Computed values

r²SCAN run on LaCoNiAs2, (100) slab, around 8 Å in thickness finished: mean density of states in a window of roughly ±0.2 eV centred on EF = 0.493 states/eV per atom, spin polarisation near the Fermi level = 15.72 %, maximum site-projected spin moment = 1.260 μB
r²SCAN run on VW (#221), neutral B interstitial (B_{i}), W-rich case, periodic cell with 32 atoms finished: formation energy = 0.81 eV
PBEsol run on ordered Cd0.75Zn0.25Te (#121) finished: volume per atom = 32.2 A^3/atom
HSE06 run on ZrTa2N4 (Cmcm), As substituting for N (next to 4 Ta), 6.25% As (remark: doubtful: the cells may differ in a second way, such as a distortion that only some of them made, so their differences needn't come from the stated change) finished: mean density of states in a window of roughly ±0.4 eV centred on EF = 0.123 states/eV per atom
r²SCAN run on SiC2N4 (#224) finished: optical absorption threshold at 10 per micron = 4.939 eV, power reflection coefficient at 589 nm = 6.650 %, refractive index at a wavelength of 589 nm = 1.695, extinction coefficient at 589 nm = 0.000, refractive index at a wavelength of 193 nm = 1.599, extinction coefficient at 193 nm = 1.164
SevenNet-0 (machine-learned potential) run on Sc5RhPd4 (#123) finished: Voigt–Reuss–Hill shear modulus = 10.00 GPa, modulus of elasticity (Hill average) = 29.17 GPa, c11 = 124.0 GPa, c12 = 116.8 GPa, c13 = 116.5 GPa, c33 = 120.2 GPa
r²SCAN run on SiO2 (#182), Ir dopant on a Si site (Ir_{Si}), substitution level 1/12 finished: lattice parameter a = 4.962 Å, unit cell dimension c = 8.767 Å, average nearest-neighbor distance at the 4-coordinate dopant site = 1.907 Å, lattice volume change on a per-atom basis = -0.652 %
TASK run on MgZrRhZn (#216), neutral Rh-on-Zr antisite (Rh_{Zr}), 32-atom supercell finished: mean density of states in a window of roughly ±0.4 eV centred on EF = 0.491 states/eV per atom
PBEsol run on (10-10) Sr2Ni3 surface (#164), 10.5 Å thick layer (remark: doubtful: the cells may be in different spin or electronic states, so their differences needn't come from the stated change) finished: mean density of states in a window of roughly ±0.2 eV centred on EF = 1.219 states/eV per atom
PET-OMat-S (machine-learned potential) run on CuGaTe2 (#156) finished: Voigt–Reuss–Hill shear modulus = 18.17 GPa, modulus of elasticity (Hill average) = 47.99 GPa, c11 = 71.60 GPa, c12 = 41.28 GPa, c13 = 21.89 GPa, c33 = 87.77 GPa [measured: CuGaTe2 (chalcopyrite, I-42d): Young's modulus = 60.4 GPa (ultrasound)]
GAM run on AsP, sheet finished: ionisation energy = 5.77 eV
HSE06 run on CaAgGa4 (C2/m), (001) surface, 15.5 Å film finished: calculated electronic band gap = 0.00 eV
PBEsol run on ZrMnZnCu3 (#160) finished: volume per atom = 13.7 A^3/atom
sX-LDA run on Ta2VO6 (P42/mnm), (100) surface, 9.5 Å film (remark: not the ground state) finished: ionisation energy = 7.04 eV
LDA run on TaMo3S7Se (P3m1), P substituting for S (site 3 of 7), 1 in 28 finished: mean density of states in a window of roughly ±0.4 eV centred on EF = 0.191 states/eV per atom
LDA run on Rh4Cu2Ag3 (#71) finished: ΔHf = 0.24 eV/atom